First-principles data

crystal, space group, system, theory, remark, result
SiF2I(ads) → SiFI(ads) + F(ads) on Si-terminated tetragonal MoSi2(112), -, -, optB88-vdW//rev-vdW-DF2, not checked against measurements, reaction energy with each species adsorbed separately -0.12 eV
tetragonal (P42/nmc) ZrO2 with N on 3.12% of the anion sites and compensating vacancies on 1.56% of the O sites, -, "clamped to the polar phase's (111) plane at -2% biaxial strain, in its own lowest orientation, Zr32O61N2 cell", r²SCAN+rVV10, not checked against measurements, short lattice constant of the pseudocubic cell 5.076 Å; median of the three pseudocubic lattice parameters 5.076 Å; longest cell edge in the pseudocubic setting 5.180 Å
isolated neutral C–Hg atom pair, -, "lowest-energy electronic solution found, interaction potential in units of the bare nucleus–nucleus Coulomb energy", scalar-relativistic r²SCAN, not checked against measurements, screening function at an interatomic distance of 0.2 Å 0.219; screening function at an interatomic distance of 0.25 Å 0.170; screening function at an interatomic distance of 0.3 Å 0.133; screening function at an interatomic distance of 0.35 Å 0.105; screening function at an interatomic distance of 0.4 Å 0.0839; screening function at an interatomic distance of 0.45 Å 0.0681
CF2 adsorbed on the bare (100) facet of Cu, -, 0.99 intact molecules per nm², rev-vdW-DF2, -, length of the shortest adsorbate-to-surface C-Cu bond 2.00 Å
hydroxylated m-HfO2(-111) slab with 2.3 singly coordinated and 2.3 bridge-bonded OH groups per nm² of surface, -, "C atom (in C7H12HfNO; bonded to 3 H and N; one of 2 alike) of the adsorbed product of the step O-Hf(C5H5)(NMe2)2* + H2O → O-Hf(C5H5)(NMe2)(OH)* + HNMe2 (earlier: HfCp(NMe2)3 binds at O-H and loses NMe2 as HNMe2), adsorbate coverage of 0.76 per nm²", HSE06 ΔSCF on r²SCAN+rVV10 geometries, "its lab check passed, but had no case like this; the product may have lower forms", "C 1s binding energy (referenced to the vacuum level of the adsorbate-free surface, calibrated to one measured line) 290.20 eV"
β-Si3N4(0001) with 6.0 NH2 and 6.0 NH per nm², -, "band of the rock of NH2 bonded to Si (4 modes per cell) at the reacting site before the step N-H* + Hf(MeCp)2Me(OMe) → N-Hf(MeCp)2(OMe)* + CH4, 1.5 nm² cell", DFT-PBEsol, "not checked against measurements; rough, from few k-points", per-cell infrared absorption intensity summed over x and y in the surface plane 370 km/mol
SiF3 adsorbed on Mo(321) with an Si precoverage of 16.2 nm⁻², -, 1.11 nm² surface supercell, rev-vdW-DF2, -, total net Bader charge summed over the adsorbate atoms -0.24 e; ΔWF on adsorption 0.33 eV; highest harmonic wavenumber of the adsorbate 896 cm-1
an isolated pair of neutral Mn and Sr atoms, -, "lowest electronic state found, spin-unrestricted", scalar-relativistic r²SCAN, "spin-contaminated, so the true ground state's may differ", net unpaired electron count at an internuclear distance of 1.8 Å 3; net unpaired electron count at an internuclear distance of 2 Å 3; net unpaired electron count at an internuclear distance of 2.2 Å 3; net unpaired electron count at an internuclear distance of 2.4 Å 3; net unpaired electron count at an internuclear distance of 2.6 Å 5; net unpaired electron count at an internuclear distance of 2.8 Å 5
first transition state in the aqueous cleavage of the Si-N bond of Si(NHSiH3)2(OH)-NHSiH3 (a cluster model of silicon nitride) by OH⁻ with N(CH3)4⁺, -, "3 further explicit waters, etchant at 1 mol/L, its parts already together, associative path; at this point: Si-O forms", B3LYP-D4/C-PCM, -, Si–N_LG distance (LG: leaving group) 1.724 Å; imag. freq. (abs. value) 132 cm-1; Si···O distance for the bond being formed 2.504 Å; angle between the incoming and leaving groups at the reaction center 81 °
alpha-Al2O3, No. 167, "Mg substituting for Al paired with an Al-site vacancy, -1 charge state, S = 1/2, symmetry close to C1", PBEsol on HSE06 geometries, the ground state is unsure, net unpaired spin on all aluminum atoms combined 0.00 electrons; net unpaired spin on all magnesium atoms combined 0.00 electrons; net unpaired spin on all oxygen atoms combined 1.00 electrons
oxygen interstitial (O_i) in amorphous In-Ga oxide with In:Ga = 3:1, -, "at a site where it rests at charge 0 as a peroxide ion, with O bonded to In at 2.18 Å, In at 2.20 Å, In at 2.37 Å, and O bonded to Ga at 2.14 Å, In at 2.19 Å", HISS, "a learned potential made the glass; not checked against measurements, and a related check on crystals missed; a single hole may be bound too weakly; one site in one model", defect correlation energy U_eff -1.82 eV
an isolated pair of neutral Ar and Kr atoms, -, "lowest electronic state found, classical scattering by the repulsive part of the potential, by centre-of-mass energy", scalar-relativistic LDA, the same calculation in r2SCAN missed its lab check on noble gases' repulsion below 80 eV, diffusion cross section at 100 eV 4.35 Å²; diffusion cross section at 300 eV 2.47 Å²; diffusion cross section at 1000 eV 1.17 Å²; diffusion cross section at 3000 eV 0.559 Å²